Formula & Symmetry & Method & Remark & Energy of mixing from BiSbS3 and ScSbS3 in the C2/m structure [meV/atom] \\
\hline
BiScSb$_{2}$S$_{6}$ & Cm & HSE06+D3(BJ) & doubtful: it includes the strain energy of another functional's geometry & 10.54 \\